1. a bilayer of MoSSe (S-Mo-Se from the bottom) on MoSSe (Se-Mo-S from the bottom) in AbA AbA stacking, at -2% biaxial strain, sites lettered from the bottom, anions in capitals: optB86b-vdW (remark: not checked against measurements; sensitive to the choice of valence shells) stacking energy relative to AbA BcB 70.15 meV per unit cell, interlayer distance between facing atomic planes 3.625 Å